{"compound": "monoclinic lanthanum cobalt fluoride La2CoF8", "space_group": "C2/m", "method": "r2SCAN+U", "elastic modulus c46 [GPa]": 11.4}
{"compound": "monoclinic ScSbO3", "space_group": "C2/c", "method": "DFT (r2SCAN)", "elastic modulus c44 [GPa]": 51.8, "elastic modulus c55 [GPa]": 59.1, "elastic modulus c66 [GPa]": 45.9, "elastic modulus c15 [GPa]": -2.1, "elastic modulus c25 [GPa]": 4.9, "elastic modulus c35 [GPa]": -10.5}
{"compound": "C4H22Cl3NdO10", "space_group": "P-1", "method": "r2SCAN+rVV10", "elastic modulus c44 [GPa]": 14.5, "elastic modulus c55 [GPa]": 10.9, "elastic modulus c66 [GPa]": 12.1, "elastic modulus c14 [GPa]": 0.0, "elastic modulus c15 [GPa]": -6.0, "elastic modulus c16 [GPa]": -3.5}
{"compound": "rhombohedral barium iron oxide Ba3FeO4", "space_group": "R-3c", "method": "r2SCAN+U", "elastic modulus c11 [GPa]": 142, "elastic modulus c12 [GPa]": 63.1, "elastic modulus c13 [GPa]": 48.0, "elastic modulus c33 [GPa]": 100, "elastic modulus c44 [GPa]": 32.1, "elastic modulus c14 [GPa]": 8.7}
{"compound": "cubic barium rhodium arsenide BaRhAs", "space_group": "P213", "method": "r2SCAN+rVV10", "elastic modulus c11 [GPa]": 104, "elastic modulus c12 [GPa]": 68.8, "elastic modulus c44 [GPa]": 31.0}
{"compound": "Mg10PtBi4", "space_group": "I4/m", "method": "r2SCAN+rVV10", "elastic modulus c16 [GPa]": -2.4}
{"compound": "Sr4Ga3Al", "space_group": "Pmm2", "method": "DFT (r2SCAN)", "elastic modulus c11 [GPa]": 82.1, "elastic modulus c12 [GPa]": 13.6, "elastic modulus c13 [GPa]": 20.0, "elastic modulus c22 [GPa]": 51.5, "elastic modulus c23 [GPa]": 26.8, "elastic modulus c33 [GPa]": 36.6}
{"compound": "monoclinic Mg2Ga5 intermetallic", "space_group": "C2/m", "method": "DFT (r2SCAN)", "elastic modulus c46 [GPa]": -0.2}
{"compound": "Ca3Au2Ga4", "space_group": "C2/m", "method": "DFT (r2SCAN)", "elastic modulus c46 [GPa]": -5.4}
{"compound": "Y6SeO12", "space_group": "R-3", "method": "DFT (r2SCAN)", "elastic modulus c11 [GPa]": 255, "elastic modulus c12 [GPa]": 123, "elastic modulus c13 [GPa]": 99.3, "elastic modulus c33 [GPa]": 251, "elastic modulus c44 [GPa]": 80.2, "elastic modulus c14 [GPa]": -4.9}
{"compound": "orthorhombic HfZr2In3 intermetallic", "space_group": "Cmmm", "method": "DFT (r2SCAN)", "elastic modulus c11 [GPa]": 152, "elastic modulus c12 [GPa]": 82.8, "elastic modulus c13 [GPa]": 75.8, "elastic modulus c22 [GPa]": 152, "elastic modulus c23 [GPa]": 75.0, "elastic modulus c33 [GPa]": 153}
{"compound": "cubic magnesium manganese selenide Mg6MnSe8", "space_group": "Fm-3m", "method": "DFT (r2SCAN)", "elastic modulus c11 [GPa]": 112, "elastic modulus c12 [GPa]": 31.3, "elastic modulus c44 [GPa]": 37.4}
{"compound": "monoclinic Rh3Zn7 intermetallic", "space_group": "C2/m", "method": "DFT (r2SCAN)", "elastic modulus c11 [GPa]": 226, "elastic modulus c12 [GPa]": 132, "elastic modulus c13 [GPa]": 86.1, "elastic modulus c22 [GPa]": 207, "elastic modulus c23 [GPa]": 124, "elastic modulus c33 [GPa]": 266}
{"compound": "AgSbTe", "space_group": "C2/m", "method": "r2SCAN+rVV10", "elastic modulus c44 [GPa]": 26.9, "elastic modulus c55 [GPa]": 21.8, "elastic modulus c66 [GPa]": 17.5, "elastic modulus c15 [GPa]": -6.8, "elastic modulus c25 [GPa]": 15.4, "elastic modulus c35 [GPa]": 8.3}
{"compound": "orthorhombic holmium palladium germanide Ho3Pd4Ge4", "space_group": "Immm", "method": "DFT (r2SCAN)", "elastic modulus c11 [GPa]": 200, "elastic modulus c12 [GPa]": 90.1, "elastic modulus c13 [GPa]": 80.0, "elastic modulus c22 [GPa]": 218, "elastic modulus c23 [GPa]": 74.8, "elastic modulus c33 [GPa]": 219}
{"compound": "orthorhombic chromium tungsten nitride CrWN2", "space_group": "Amm2", "method": "DFT (r2SCAN)", "elastic modulus c11 [GPa]": 620, "elastic modulus c12 [GPa]": 188, "elastic modulus c13 [GPa]": 80.5, "elastic modulus c22 [GPa]": 657, "elastic modulus c23 [GPa]": 142, "elastic modulus c33 [GPa]": 449}
{"compound": "Hf6RuBi2", "space_group": "P-62m", "method": "DFT (r2SCAN)", "elastic modulus c11 [GPa]": 192, "elastic modulus c12 [GPa]": 107, "elastic modulus c13 [GPa]": 81.5, "elastic modulus c33 [GPa]": 184, "elastic modulus c44 [GPa]": 78.2}
{"compound": "monoclinic hafnium tantalum carbide HfTa5C5", "space_group": "C2/m", "method": "DFT (r2SCAN)", "elastic modulus c44 [GPa]": 155, "elastic modulus c55 [GPa]": 198, "elastic modulus c66 [GPa]": 153, "elastic modulus c15 [GPa]": -29.9, "elastic modulus c25 [GPa]": -0.3, "elastic modulus c35 [GPa]": 33.5}
{"compound": "Ba2Pt6GeSi", "space_group": "C2/m", "method": "DFT (r2SCAN)", "elastic modulus c46 [GPa]": -11.1}
{"compound": "CaNi5Si2", "space_group": "Immm", "method": "DFT (r2SCAN)", "elastic modulus c11 [GPa]": 189, "elastic modulus c12 [GPa]": 95.5, "elastic modulus c13 [GPa]": 96.8, "elastic modulus c22 [GPa]": 288, "elastic modulus c23 [GPa]": 79.1, "elastic modulus c33 [GPa]": 212}
{"compound": "HoNi10Si2", "space_group": "P4/nmm", "method": "DFT (r2SCAN)", "elastic modulus c11 [GPa]": 314, "elastic modulus c12 [GPa]": 102, "elastic modulus c13 [GPa]": 137, "elastic modulus c33 [GPa]": 326, "elastic modulus c44 [GPa]": 72.8, "elastic modulus c66 [GPa]": 83.2}
{"compound": "monoclinic Ca2Al5 intermetallic", "space_group": "C2/m", "method": "DFT (r2SCAN)", "elastic modulus c46 [GPa]": -6.2}
{"compound": "hexagonal hafnium platinum aluminum silicide Hf3PtAl3Si2", "space_group": "P-62m", "method": "DFT (r2SCAN)", "elastic modulus c11 [GPa]": 195, "elastic modulus c12 [GPa]": 113, "elastic modulus c13 [GPa]": 123, "elastic modulus c33 [GPa]": 228, "elastic modulus c44 [GPa]": 88.3}
{"compound": "trigonal CaMg2(PO4)2", "space_group": "P-3", "method": "DFT (r2SCAN)", "elastic modulus c11 [GPa]": 143, "elastic modulus c12 [GPa]": 63.6, "elastic modulus c13 [GPa]": 66.8, "elastic modulus c33 [GPa]": 131, "elastic modulus c44 [GPa]": 28.4, "elastic modulus c14 [GPa]": 8.3}
{"compound": "orthorhombic SrSbF5", "space_group": "Pbcm", "method": "DFT (r2SCAN)", "elastic modulus c44 [GPa]": 34.5, "elastic modulus c55 [GPa]": 27.9, "elastic modulus c66 [GPa]": 14.5}
{"compound": "monoclinic Ru2O2F3", "space_group": "C2/c", "method": "DFT (r2SCAN)", "elastic modulus c46 [GPa]": -41.4}
{"compound": "TaNbSe3", "space_group": "P21/m", "method": "DFT (r2SCAN)", "elastic modulus c11 [GPa]": 97.9, "elastic modulus c12 [GPa]": 30.9, "elastic modulus c13 [GPa]": 45.1, "elastic modulus c22 [GPa]": 170, "elastic modulus c23 [GPa]": 48.8, "elastic modulus c33 [GPa]": 143}
{"compound": "V8C3N2", "space_group": "C2/m", "method": "DFT (r2SCAN)", "elastic modulus c44 [GPa]": 85.4, "elastic modulus c55 [GPa]": 108, "elastic modulus c66 [GPa]": 164, "elastic modulus c15 [GPa]": -6.5, "elastic modulus c25 [GPa]": 22.0, "elastic modulus c35 [GPa]": 0.8}
{"compound": "monoclinic silver scandium tungsten oxide AgScW2O8", "space_group": "C2/c", "method": "DFT (r2SCAN)", "elastic modulus c11 [GPa]": 179, "elastic modulus c12 [GPa]": 103, "elastic modulus c13 [GPa]": 102, "elastic modulus c22 [GPa]": 166, "elastic modulus c23 [GPa]": 86.4, "elastic modulus c33 [GPa]": 234}
{"compound": "rhombohedral Y8PTe4Se3", "space_group": "R-3m", "method": "r2SCAN+rVV10", "elastic modulus c11 [GPa]": 126, "elastic modulus c12 [GPa]": 42.0, "elastic modulus c13 [GPa]": 55.2, "elastic modulus c33 [GPa]": 117, "elastic modulus c44 [GPa]": 59.9, "elastic modulus c14 [GPa]": -24.9}
{"compound": "tetragonal MgHfRhIn intermetallic", "space_group": "P4mm", "method": "DFT (r2SCAN)", "elastic modulus c11 [GPa]": 160, "elastic modulus c12 [GPa]": 56.1, "elastic modulus c13 [GPa]": 68.6, "elastic modulus c33 [GPa]": 94.8, "elastic modulus c44 [GPa]": 61.1, "elastic modulus c66 [GPa]": 61.7}
{"compound": "cubic vanadium chromium manganese silicide VCrMnSi", "space_group": "F-43m", "method": "DFT (r2SCAN)", "elastic modulus c11 [GPa]": 324, "elastic modulus c12 [GPa]": 160, "elastic modulus c44 [GPa]": 155}